Task: estimate the r2SCAN+rVV10 result for Au2PdTe6 (space group P-31m).
Answer: absorption cross section per unit volume of a small sphere in water from 400 to 700 nm 15 μm²/μm³ and absorption cross section per unit volume of a small sphere in water from 700 to 1350 nm 1.8 μm²/μm³

Task: estimate the r2SCAN+rVV10 result for Sc3Bi2Se (space group C2/m).
Answer: heat of formation -1.15 eV per atom

Q: What does r2SCAN+rVV10 give for H8N2O5S2 (space group Pnma)?
A: The average QTAIM charge of N is -1.14 e, the average QTAIM charge of H is 0.50 e, the average QTAIM charge of S is 2.58 e and the average QTAIM charge of O is -1.38 e.

Q: What does r2SCAN+rVV10 give for the 119Sn Mössbauer spectrum of PbSe3Sn2 (space group P-3m1)?
A: The Sn Mössbauer shift δ (w.r.t. CaSnO3 or SnO2) is 3.73 mm/s, the quadrupole splitting ΔE_Q of Sn is -0.01 mm/s, the principal EFG component V_zz at the Sn site is 0.166 ×10²¹ V/m² and the EFG asymmetry (Sn) is 0.00.

Task: estimate the DFT-r2SCAN result for ε-Ag3Sn (space group Pmmn).
Answer: Re ε_r at 633 nm wavelength -5.6 and imaginary dielectric function ε_2(633 nm) 25

Q: What does DFT-r2SCAN give for Ta2Nb3Mo2 (space group R-3m)?
A: The absorption cross section per unit volume of a small sphere in water from 400 to 700 nm is 12 μm²/μm³ and the absorption cross section per unit volume of a small sphere in water from 700 to 1350 nm is 4.3 μm²/μm³.

Task: estimate the r2SCAN+rVV10 result for In2S2Se (space group P-3m1).
Answer: average electron effective mass 0.26 m_0

Q: What does DFT-r2SCAN give for Fe3NTa3 (space group Fd-3m)?
A: The volume per atom is 13.2 Å^3/atom.

Task: estimate the DFT-r2SCAN result for In6AsO12 (space group R-3).
Answer: principal EFG component V_zz at the In site -16.2 ×10²¹ V/m², EFG asymmetry (In) 0.29, magnitude of the In quadrupole coupling constant 302 MHz, highest nuclear quadrupole resonance frequency of indium 49.9 MHz, principal EFG component V_zz at the As site 0.74 ×10²¹ V/m² and EFG asymmetry (As) 0.00

Q: What does DFT-r2SCAN give for Nb12AuAl3 (space group Pmmm)?
A: The absorption cross section per unit volume of a small sphere in water from 400 to 700 nm is 12 μm²/μm³ and the absorption cross section per unit volume of a small sphere in water from 700 to 1350 nm is 3.8 μm²/μm³.

Task: estimate the DFT-r2SCAN result for Zr3NiIrCuAl3 (space group P-6).
Answer: per-atom electron population of the occupied Zr(4d) states 3.1, centre of gravity of the occupied Zr 4d states with respect to the Fermi energy -2.46 eV, per-atom electron population of the occupied Ni(3d) states 8.9, centre of gravity of the occupied Ni 3d states with respect to the Fermi energy -2.34 eV, per-atom electron population of the occupied Ir(5d) states 7.9 and centre of gravity of the occupied Ir 5d states with respect to the Fermi energy -3.47 eV

Q: What does DFT-r2SCAN give for N3NiTi6 (space group P2_1/m)?
A: The volume per atom is 12.0 Å^3/atom.

Task: estimate the DFT-r2SCAN result for T-La2CuO4 (space group I4/mmm).
Answer: avg. Bader vol. (La) 17.9 Å³, avg. Bader vol. (Cu) 8.2 Å³ and avg. Bader vol. (O) 12.5 Å³

Q: What does DFT-r2SCAN give for HfZr5P6 (space group C2/m)?
A: The imaginary part of the interband dielectric function at 3 eV is 11 and the imaginary part of the interband dielectric function at 5 eV is 9.5.

Q: What does DFT-r2SCAN give for Cu2In5Sr (space group Immm)?
A: The Drude plasma energy ħΩ_p is 4.97 eV, the Fermi-surface rms average of v_F is 8.91 ×10⁵ m/s, the λ × ρ_0 is 18.4 ×10⁻¹⁶ Ω m², the minimum plasma energy ħω_p is 4.31 eV, the largest principal plasma frequency is 5.85 eV and the product of resistivity and electron mean free path along the most favourable axis is 13.6 ×10⁻¹⁶ Ω m².

Task: estimate the DFT-r2SCAN result for PPd6Sn2 (space group P-62m).
Answer: imaginary part of the interband dielectric function at 0.5 eV 29, imaginary part of the interband dielectric function at 0.75 eV 30, imaginary part of the interband dielectric function at 1 eV 25, imaginary part of the interband dielectric function at 1.25 eV 27, imaginary part of the interband dielectric function at 1.5 eV 32 and imaginary part of the interband dielectric function at 2 eV 27